Calculated properties

Compound, Symmetry, Functional, Arithmetic mean of the Voigt and Reuss shear moduli [GPa], Modulus of elasticity (Hill average) [GPa], Elastic tensor component C11 [GPa], Elastic tensor component C12 [GPa], Elastic tensor component C13 [GPa], Elastic tensor component C33 [GPa]
CrFe5Al4, P4/mmm, MACE-MPA-0 (machine-learned potential), 94.44, 231.6, 216.8, 103.9, 104.8, 207.8
ScAlSi2, "P-3m1, #164", MACE-MPA-0 (machine-learned potential), 30.12, 80.82, 117.2, 71.25, 66.03, 124.5